According to r2SCAN, rhombohedral Na3Tl3CoO8 [R-3m, no. 166] has a net magnetization of 0.058 T. At the r2SCAN level, orthorhombic Y2RhIrAl [Imm2, no. 44] shows a density of states at the Fermi level of 0.49 per eV per atom. According to r2SCAN, cubic Np3Se4 [I-43d, no. 220] has a size of the spin moment per neptunium atom with spin-orbit interaction included of 3.76 μB and a net spin moment μ_S from a spin-orbit calculation of 12.61 μB per formula unit. At the r2SCAN shifted to the HSE06 gap level, monoclinic silver bichromate [C2/m, no. 12] shows a calculated absorption onset relative to the band gap of 0.16 eV, a photon energy hν at the 10 per micron onset of direct absorption of 2.19 eV, an absorption coefficient at 589 nm from direct transitions of 0.00 per μm and a limiting efficiency of a 0.5-micrometre-thick solar cell based on the direct absorption spectrum of 18.0 %.